Calculated properties

zircon-type hafnium(IV) silicate, interstitial gold (Au_{i}) diffusion, path: the lowest for long-range travel along one line, charge -1; HSE06 (remark: a rival form or path lies close; not checked against measurements); migration volume (positive if pressure raises the barrier): 1.6 Å³; slope of the migration barrier with tensile biaxial strain in the (001) plane: -85 meV/%; slope of the migration barrier with tensile strain under uniaxial stress along [100] (minimum over orientations): -107 meV/%; slope of the migration barrier with tensile strain under uniaxial stress along [100] (maximum over orientations): 26 meV/%
indium monophosphide, interstitial helium (He_{i}) diffusion, path: the lowest for long-range travel, charge 0; HSE06 (remark: a rival form or path lies close; the same calculation in r2SCAN missed its lab check); migration volume (positive if pressure raises the barrier): 2.4 Å³; slope of the migration barrier with tensile biaxial strain in the (001) plane: -10 meV/%; slope of the migration barrier with tensile strain under uniaxial stress along [110] (minimum over orientations): -19 meV/%; slope of the migration barrier with tensile strain under uniaxial stress along [110] (maximum over orientations): 9 meV/%